DFT results

Formula, Symmetry, System, Functional, Remark, Result
quartz (silicon dioxide), P3221, "C_O-B_Si associate, charge -1, spin 1, about C1 symmetry, nucleus: O with 1 B at 1.47 Å and 1 Si at 1.58 Å, 2.53 Å from the atom with the most spin", DD-PBE0 on HSE06 geometries, -, ¹⁷O Fermi contact term -3.21 MHz; anisotropic part b of the ¹⁷O hyperfine interaction (A∥ = a_iso + 2b) -1.89 MHz; oxygen-17 quadrupole coupling constant (QCC) -5.98 MHz; ∫(ρ↑ − ρ↓) dV over the atom's Voronoi cell 0.023 electrons
V_O near the Si2N2O/Si(001) interface, -, "depth 2.8 Å in a-Si2N2O from interface 2, site with 2 Si bonds, Fermi level at the Si valence-band maximum, referenced to O2 molecules", DFT-HSE06, one site in one model; not checked against measurements, formation energy (q = +2) 5.03 eV; formation energy (q = +1) 5.73 eV; formation energy (q = 0) 5.67 eV
gas-phase formation of Si(CH3)3(OCH3) and HCl from SiCl(CH3)3 and CH3OH by protonolysis, -, -, PBE0-D3(BJ)//ωB97X-D3(BJ), -, ΔH of reaction at 298 K 11.9 kJ/mol
amorphous InGaZnO_x (In/Ga/Zn molar ratio 4/1/1), -, "In atom (bonded to 5 O; 3.32 Å from the defect) at interstitial H (charge -1; as a hydroxyl; nearest metals In at 2.4 Å, Zn at 2.5 Å, In at 2.5 Å, In at 2.8 Å and In at 2.9 Å)", LAK on r2SCAN geometries, "such values missed their lab check, which had only other elements; a learned potential made the glass; metals trap two of the electrons, and in HSE06 such forms are almost never as stable as charge +1; includes a lasting rearrangement of the glass", indium-115 quadrupolar coupling C_Q -127 MHz
tetragonal P42/nmc HfO2 with Ti substituting 6.25% of the cations, -, "epitaxially strained to the (111) plane of the polar phase at +1% biaxial strain, in its own lowest-energy orientation, single Hf30Ti2O64 SQS", DFT-PBEsol, "not checked against measurements; the tetragonal cell is distorted, and is tetragonal only on average", average high-frequency dielectric constant ε_∞ 5.23
free-standing (001) slab of polar orthorhombic (Pca21) Hf0.5Zr0.5O2 with 6 cation layers, -, "polar axis c, Hf and Zr in alternate planes, at -1.5% biaxial strain, with 1 × (OH⁻ added on the positive face and H⁺ added on the negative face) per 26 Å² cell", r2SCAN on r2SCAN+rVV10 geometries, "not checked against measurements; rough, as the bare film leaves this phase", E_ads per charge pair put on the faces of the bare film by taking up H2O (negative if favourable) -0.405 eV
"hydroxylated α-Al2O3(0001), with 15.3 bridging OH per nm²", -, "Cl atom (in Cl2P; bonded to P; accepting an H bond from O; one of 2 alike) of reacted PCl3 (split into Cl2P (on O) and HCl (with H from the slab, with no bond to the surface)), coverage 0.73 per nm²", r2SCAN ΔSCF on r2SCAN+rVV10 geometries, "its lab check passed, but had no case like this; other products may be lower", "Cl 2p3/2 core-level binding energy (CLBE, from the surface's pre-adsorption vacuum level, aligned to one measured peak) 203.58 eV"
"F-transfer step from adsorbed CFO to the Mo(110) surface, CFO* → CO* + F*", -, -, harmonic transition-state theory on RPBE//rev-vdW-DF2, -, "log10 k_f(200 °C) in s⁻¹ 10.9; log10 k_f(300 °C) in s⁻¹ 11.2; log10 k_f(400 °C) in s⁻¹ 11.5; common logarithm of the rate constant of the back reaction in s⁻¹ per site, at 300 °C and unit coverages -1.5"
dissociative attachment process e + CFClBr → Br⁻ + CFCl in the gas phase, -, -, PBE0-D3(BJ)//ωB97X-D3(BJ), not checked against measurements, minimum energy thermochemically required for the reaction at 0 K -1.12 eV
"aqueous B(OH)2-OSi(OH)3 + H2O reaction (B-O cleavage, borosilicate glass cluster model)", -, associative reaction in pure water with 3 more waters included explicitly, r2SCAN-D4/SMD//B3LYP-D4, this method missed its lab check, "Gibbs free energy of the reactant complex relative to the separated reactants at 25 °C 2.4 kJ/mol; Gibbs free energy change at 25 °C from the separated reactants to transition state 1 (B-O bond-forming step) 34.1 kJ/mol; ΔG of the first intermediate (adduct) vs. separated reactants at 25 °C 25.2 kJ/mol; TS2 free energy referenced to the free reactants (H-transfer step, T = 25 °C) 32.3 kJ/mol; ΔG(separated reactants → adduct Int2) at 25 °C 30.9 kJ/mol; Gibbs free energy change from the isolated reactants to the third transition state (coupled B-O cleavage and H transfer) at 25 °C 41.6 kJ/mol"
InGaZnO4 in a low-density amorphous state at 5.24 g/cm³, -, "O atom (of a hydroxyl; neighbours Ga at 1.95 Å (which has 5 O), In at 2.28 Å (6 O); H at 0.964 Å; 0.96 Å from the defect) at interstitial H (charge -1; as a hydroxyl; nearest metals Ga at 2.4 Å, Zn at 2.8 Å, In at 2.9 Å, Ga at 3.0 Å and Ga at 3.2 Å)", LAK ΔSCF on r2SCAN geometries, "a learned potential made the glass; it may ionize in a larger cell; metals trap two of the electrons, and in HSE06 such forms are almost never as stable as charge +1; includes a lasting rearrangement of the glass; without the cell's charged background, about 0.2 eV higher per unit of positive charge", O 1s BE shift vs. mean O BE of the defect-free film 1.38 eV
the transition state of the gas-phase oxidative addition RhCl3 + H2 → RhH2Cl3, -, "singlet path, step 2 of 2", ωB97X-D3(BJ), -, H–H distance (breaking bond) 0.89 angstrom; Mayer bond order of the breaking H–H bond 0.51; bond distance d_Rh–H of the shorter bond created by the reaction 1.63 angstrom; Mayer bond order of the shorter Rh-H bond formed in the reaction 0.48; Rh–H distance for the longer bond formed in the reaction 1.65 angstrom; MBO of the longer Rh–H bond formed by the reaction 0.38
4H-silicon carbide, P63mc, "point defect Mn_Si, 4H, Si(k) site, charge state +1, 2 unpaired electrons, free-carrier scattering neglected, defect concentration 1 × 10²⁰ cm⁻³", r2SCAN + T-matrix and Boltzmann transport, this method missed its lab check on dopants that give free carriers; leaves out scattering by the defect's spin or reorientation, average phonon-defect scattering rate at 2 THz due to the mass difference only 0.070 ns⁻¹; average phonon-defect scattering rate at 3 THz due to the mass difference only 0.41 ns⁻¹; average phonon-defect scattering rate at 4 THz due to the mass difference only 1.6 ns⁻¹; average phonon-defect scattering rate at 6 THz due to the mass difference only 18 ns⁻¹; average phonon-defect scattering rate at 8 THz due to the mass difference only 100 ns⁻¹; average phonon-defect scattering rate at 12 THz due to the mass difference only 42 ns⁻¹
gas-phase reaction Hf(NMe2)3(OH) → Hf(NMe2)3 + OH, -, -, a collision-limit estimate on r2SCAN-D4//PBE0-D3(BJ), not checked against measurements, upper bound on log10(k∞/s⁻¹) at 200 °C -42.4; upper bound on log10(k∞/s⁻¹) at 300 °C -32.1; upper bound on log10(k∞/s⁻¹) at 400 °C -24.8
gas-phase dissociation RuMe(CO)2 → RuMe(CO) + CO, -, -, CCSD(T)//ωB97X-D3(BJ), not checked against measurements, BDE at 0 K 1.61 eV
interstitial F in the Σ11 (113)[1-10] symmetric tilt GB of CaF2-structured CoSi2, -, "most stable site, solute coverage of 1 atom per 0.94 nm²", DFT-r2SCAN, -, d_min(F-Si) at the F solute 1.74 angstrom; Voronoi volume of the F solute 12.9 Å3
amorphous indium zinc oxide with an atomic In:Zn ratio of 1:3, -, "Zn atom (neighbours O at 1.90, 1.97 and 1.99 Å; H at 1.70 Å; nearest metal Zn at 2.85 Å; 1.7 Å from the defect) at interstitial H (charge 0; as H on metal; nearest metals Zn at 1.6 Å, Zn at 1.7 Å, Zn at 2.8 Å, In at 2.9 Å and Zn at 3.4 Å)", DFT-r2SCAN, a learned potential made the glass; the structure isn't a minimum in HSE06; this form is never the stable one in HSE06, integrated s spin density within the atom's PAW sphere -0.004 electrons; p component of the local spin magnetization in the PAW sphere 0.011 electrons; local d spin magnetization in the PAW sphere 0.032 electrons
lone iron atom on a free-standing one-layer 1T-PtS2 membrane with one missing S atom in the top face, -, "as adsorbed, bottom-side approach", r2SCAN+rVV10, -, Bader charge of Fe 1.01 e; Hirshfeld moment on Fe 3.41 μB; total magnetisation 4 μB; shortest Fe-S distance 2.22 angstrom; shortest Fe-Pt distance 2.44 angstrom
SiH4 adsorbed on hydroxylated monoclinic HfO2(001) with 7.6 × 10¹⁴ bridging OH per cm², -, "molecular adsorption, coverage 0.95 nm⁻²", RPA@PBEsol//r2SCAN+rVV10, not checked against measurements, adsorption energy (negative if bound) -0.21 eV
TaCl4(ads) → TaCl3(ads) + Cl(ads) on Si-terminated TaSi2(10-12), -, -, RPBE//rev-vdW-DF2, the top lies below the separated reactants or products, activation barrier relative to the adsorbed reactant -0.03 eV
gas-phase dissociation P2⁺ → P⁺ + P, -, parent molecule: diphosphorus, ωB97M-V//ωB97X-D3(BJ), not checked against measurements, energy change on dissociation at 0 K 5.12 eV
Σ35 (513)[11-2] symmetric tilt grain boundary in rock-salt TiN, -, -, RPBE, not checked against measurements, grain boundary formation energy 2.135 J/m2
rutile-type TiO2 with 1 Zr substituted for Ti per 8 formula units, -, "stress-free, space group C2/m, the ideal rutile cell's axes a ≤ b, single domain at 0 K and fixed strain", DFT-PBEsol, the same calculation in r2SCAN+rVV10 missed its lab check; undoped rutile TiO2 comes out much too soft, isotropic average of the static dielectric tensor 238; total (electronic + ionic) dielectric constant along a 200; static dielectric constant along b 200; static relative permittivity along the c axis 315
bare Ru(0001), -, "reaction Hf(OtBu)4 → Hf(OtBu)3* + OtBu* (Hf(OtBu)4 = tetrakis(tert-butoxo)hafnium) at a full inhibitor layer of aniline (bound by aniline → C6H6N* + ½ H2; 1.9 per nm²), less one molecule per cell,, 1.57 nm² cell, gas at 10 Pa", transition-state theory on optB88-vdW//r2SCAN+rVV10, not checked against measurements; with estimated vibrations, "Arrhenius parameter E_a for the rate constant from the adsorbed state at 250 °C 0.65 eV; log10(k/s⁻¹) from the adsorbed state at 250 °C 6.9; lg(k_rev/s⁻¹), T = 250 °C 6.5; log10 of the forward rate per site in s⁻¹ at 250 °C, ignoring the reverse reaction 3.8"